First-principles data

We ran r2SCAN on the (0 1 0) face of RuVO3 (P-1) (4.2 Å film) and found that its ⟨dNN⟩ is 1.804 Å, its geometric slab thickness excluding atomic radii is 3.593 Å and its closest atom–atom distance is 1.721 Å.
We ran r2SCAN on the (1 1 0) face of AlAg4 (I4/m) (9.0 Å film) and found that its ⟨dNN⟩ is 2.746 Å, its geometric slab thickness excluding atomic radii is 7.806 Å and its closest atom–atom distance is 2.700 Å.
When the (1 1 0) face of Cu2O3 (Fdd2) (14.9 Å film) is calculated with r2SCAN, the ⟨dNN⟩ is 1.813 Å, the geometric slab thickness excluding atomic radii is 14.29 Å and the closest atom–atom distance is 1.768 Å.
We ran r2SCAN on the (0 0 1) face of Ti2CoS4 (C2/m) (5.1 Å film) and found that its ⟨dNN⟩ is 2.249 Å, its geometric slab thickness excluding atomic radii is 4.443 Å and its closest atom–atom distance is 2.188 Å.
When the (1 0 0) face of MnMgGe (P4/nmm) (5.7 Å film) is calculated with PBEsol, the ⟨dNN⟩ is 2.525 Å, the geometric slab thickness excluding atomic radii is 4.032 Å and the closest atom–atom distance is 2.404 Å.
We ran PBEsol on the (100) surface of CeIr2Sn2 (P4/nmm) (6.6 Å film) and found that its ⟨dNN⟩ is 2.671 Å, its geometric slab thickness excluding atomic radii is 5.007 Å and its closest atom–atom distance is 2.504 Å.
We ran r2SCAN on the (11-20) surface of ScZr2Rh4Zn (R-3m) (4.5 Å film) and found that its ⟨dNN⟩ is 2.585 Å, its geometric slab thickness excluding atomic radii is 2.530 Å and its closest atom–atom distance is 2.509 Å.
When the (11-20) surface of MgSc2O (R3m) (6.4 Å film) is calculated with r2SCAN, the ⟨dNN⟩ is 2.336 Å, the geometric slab thickness excluding atomic radii is 4.859 Å and the closest atom–atom distance is 2.004 Å.
We ran r2SCAN on the (0 1 0) face of GaPdF6 (P-1) (7.5 Å film) and found that its ⟨dNN⟩ is 1.890 Å, its geometric slab thickness excluding atomic radii is 7.018 Å and its closest atom–atom distance is 1.749 Å.
When the (1 0 0) face of epsilon1-Cu3Ge (4.2 Å film) is calculated with r2SCAN, the ⟨dNN⟩ is 2.558 Å, the geometric slab thickness excluding atomic radii is 2.225 Å and the closest atom–atom distance is 2.553 Å.
When the (1 0 0) face of NiBaSi (P4/nmm) (12.0 Å film) is calculated with r2SCAN, the ⟨dNN⟩ is 2.558 Å, the geometric slab thickness excluding atomic radii is 10.52 Å and the closest atom–atom distance is 2.206 Å.
We ran HSE06+D3 on a sheet of ZrP2O6F2 (P-3m1) (1 layer) and found that its ⟨dNN⟩ is 1.561 Å, its geometric thickness (center to center of the outermost atoms) is 6.281 Å and its unit-cell edge length a is 5.427 Å.
We ran r2SCAN on the (110) surface of HfTa3Si2 (Fmm2) (4.4 Å film) and found that its ⟨dNN⟩ is 2.596 Å, its geometric slab thickness excluding atomic radii is 2.672 Å and its closest atom–atom distance is 2.553 Å.
We ran r2SCAN on the (1 0 0) face of Ti8Si (I4/mmm) (4.3 Å film) and found that its ⟨dNN⟩ is 2.693 Å, its geometric slab thickness excluding atomic radii is 2.741 Å and its closest atom–atom distance is 2.605 Å.
When a thin film exposing the (11-20) face of Ga2Ir2ScMg (about 9 Å thick, with Al for the outermost Ga) is calculated with PBEsol, the ⟨dNN⟩ is 2.554 Å, the geometric thickness (center to center of the outermost atoms) is 7.090 Å and the distance from a substituent to the closest unsubstituted atom of the slab is 2.464 Å.
We ran PBEsol on the (0 1 0) face of FeSb2 (Pnnm) (12.9 Å film) (remark: doubtful) and found that its ⟨dNN⟩ is 2.524 Å, its geometric slab thickness excluding atomic radii is 11.71 Å and its closest atom–atom distance is 2.509 Å.
We ran r2SCAN on the (0 0 1) face of AlAu2 (Pnma) (13.3 Å film) and found that its ⟨dNN⟩ is 2.623 Å, its geometric slab thickness excluding atomic radii is 12.08 Å and its closest atom–atom distance is 2.591 Å.
When the (110) surface of Cs2MnCl6 (Fm-3m) (7.2 Å film) is calculated with HSE06, the ⟨dNN⟩ is 2.555 Å, the geometric slab thickness excluding atomic radii is 6.647 Å and the closest atom–atom distance is 2.257 Å.
We ran r2SCAN on the (100) surface of YScAg4 (Cmmm) (7.6 Å film) and found that its ⟨dNN⟩ is 2.896 Å, its geometric slab thickness excluding atomic radii is 5.383 Å and its closest atom–atom distance is 2.812 Å.
When the (10-10) face of SnTiZr (P-62m) (12.9 Å film) is calculated with r2SCAN, the ⟨dNN⟩ is 2.828 Å, the geometric slab thickness excluding atomic radii is 11.23 Å and the closest atom–atom distance is 2.706 Å.
We ran PBEsol on the (110) surface of Fe4CoPd2Ni (P4mm) (7.5 Å film) and found that its ⟨dNN⟩ is 2.446 Å, its geometric slab thickness excluding atomic radii is 5.789 Å and its closest atom–atom distance is 2.314 Å.
We ran PBEsol on the (1 0 0) face of NiPt8 (I4/mmm) (16.5 Å film) and found that its ⟨dNN⟩ is 2.668 Å, its geometric slab thickness excluding atomic radii is 14.88 Å and its closest atom–atom distance is 2.601 Å.
When the (001) surface of BaSn2Te3 (C2/c) (8.7 Å film) is calculated with HSE06, the ⟨dNN⟩ is 3.011 Å, the geometric slab thickness excluding atomic radii is 7.112 Å and the closest atom–atom distance is 2.893 Å.
When the (1 1 0) face of ZnCu2Au (Pmm2) (8.7 Å film) is calculated with r2SCAN, the ⟨dNN⟩ is 2.545 Å, the geometric slab thickness excluding atomic radii is 6.793 Å and the closest atom–atom distance is 2.486 Å.